When an In atom (neighbours O at 2.09, 2.13, 2.22, 2.26 and 2.33 Å; H at 1.92 Å; nearest metal Zn at 2.92 Å; 1.92 Å from the defect) at interstitial H (charge -1; as H on metal; nearest metals In at 1.9 Å, In at 2.0 Å, In at 3.0 Å, Zn at 3.5 Å and Zn at 3.6 Å) in amorphous indium gallium zinc oxide with an atomic ratio of In:Ga:Zn = 2:1:3 is calculated with r2SCAN ΔSCF (remark: not checked against measurements; a learned potential made the glass; usually not the lowest form at this charge; includes a lasting rearrangement of the glass; without the cell's charged background, about 0.2 eV higher per unit of positive charge), the core-level In 3d binding-energy shift (relative to its element's mean in the defect-free film) is -0.18 eV. We ran HSE06 ΔSCF on r2SCAN geometries on an In atom (with a share of the trapped electrons; neighbours O at 2.04, 2.08, 2.18 and 2.24 Å; H at 2.27 Å; nearest metal In at 2.97 Å; 2.27 Å from the defect) at an O vacancy holding one H (charge -1; as H on metal; the missing O was bonded to 1 In, 2 Ga and 1 Zn; nearest metals Ga at 1.8 Å, Ga at 2.2 Å, In at 2.5 Å, Ga at 3.0 Å and Zn at 3.2 Å) in amorphous indium gallium zinc oxide with an atomic ratio of In:Ga:Zn = 3:2:1 (remark: not checked against measurements; a learned potential made the glass; it may ionize in a larger cell; metals trap two of the electrons, and in HSE06 such forms are almost never as stable as charge +1; includes a lasting rearrangement of the glass; without the cell's charged background, about 0.2 eV higher per unit of positive charge) and found that its core-level In 3d binding-energy shift (relative to its element's mean in the defect-free film) is -0.14 eV.